At the optB88-vdW level, monoclinic O7 Si2 Sn1 Zr1 (C2, monoclinic) shows a formation energy per atom of -2.85 eV per atom.
According to DFT (LDA), orthorhombic Ge2 Si3 Sn5 (Imm2, orthorhombic) has a formation energy per atom of 0.12 eV per atom.
At the RPA@r²SCAN level, RuPt (P-6m2) shows a formation energy per atom of 0.09 eV per atom.
According to DFT (r2SCAN), cubic Sc1 Zn3 (Pm-3m, cubic) has a formation energy per atom of -0.27 eV per atom.
At the PET-OMat-S (machine-learned potential) level, cubic Cr3 Rh1 (Pm-3m, cubic) shows a formation energy per atom of 0.15 eV per atom.
At the PET-OMat-S (machine-learned potential) level, InGa3P2Sb2 (P-4m2) shows a formation energy per atom of -0.19 eV per atom.
According to SOGGA11, Sn2GeSe3 (P3m1) (remark: doubtful) has a formation energy per atom of -0.33 eV per atom.
At the PET-MAD-S 1.6 (machine-learned potential) level, Hg4S3Se (I4/mmm) shows a formation energy per atom of -0.09 eV per atom.
At the DFT (LDA) level, tetragonal Ge1 Si1 Ta1 (P4/mmm, tetragonal) (remark: doubtful: it includes the strain energy of another functional's geometry) shows a formation energy per atom of -0.36 eV per atom.
At the GAM level, LaLuY2O6 (Pm) shows a formation energy per atom of -3.04 eV per atom.
According to DFT (LDA), orthorhombic Au2 Mg1 Se4 Si1 (Pmn2<sub>1</sub>, orthorhombic) (remark: doubtful: it includes the strain energy of another functional's geometry) has a formation energy per atom of -0.37 eV per atom.
According to DFT (r2SCAN), rhombohedral Cs1 Sb1 Sn1 (R3m, rhombohedral) has a formation energy per atom of -0.43 eV per atom.
According to DFT (r2SCAN), ZnLaScCd (F-43m) has a formation energy per atom of -0.28 eV per atom.
According to rev-vdW-DF2, tetragonal Au1 Ba1 Ge1 In2 (I4mm, tetragonal) (remark: doubtful: it includes the strain energy of another functional's geometry) has a formation energy per atom of -0.53 eV per atom.
According to DFT (r2SCAN), tetragonal Sc2 Se3 Te1 (P-4m2, tetragonal) (remark: doubtful: it includes the strain energy of another functional's geometry) has a formation energy per atom of -1.30 eV per atom.
At the SevenNet-0 (machine-learned potential) level, CsAlC2S3O3 (P1) shows a formation energy per atom of -1.09 eV per atom.
At the optB88-vdW level, monoclinic Br5 Ge4 I3 (Cm, monoclinic) (remark: doubtful: it includes the strain energy of another functional's geometry) shows a formation energy per atom of -0.76 eV per atom.
At the SevenNet-0+D3(BJ) (machine-learned potential) level, LiAu2BiCl6 (R-3) shows a formation energy per atom of -0.86 eV per atom.
According to vdW-DF3-opt1, RuIn2 (P4/mmm) has a formation energy per atom of -0.05 eV per atom.
According to DFT-PBEsol, cubic Ba2 O6 S1 Sr1 (Fm-3m, cubic) has a formation energy per atom of -2.30 eV per atom.
At the DFT-PBEsol level, trigonal Mg3 S1 Te2 (P-3m1, trigonal) shows a formation energy per atom of -0.99 eV per atom.
According to DFT-PBEsol, orthorhombic Cd3 S1 Te2 (Imm2, orthorhombic) has a formation energy per atom of -0.45 eV per atom.
At the hybrid DFT (HSE06) level, monoclinic Co1 Ge1 Rh2 Y2 (C2/m, monoclinic) shows a formation energy per atom of -0.74 eV per atom.
According to DFT (LDA), tetragonal Ag1 Au1 Pd1 Sn1 (I-4m2, tetragonal) has a formation energy per atom of -0.22 eV per atom.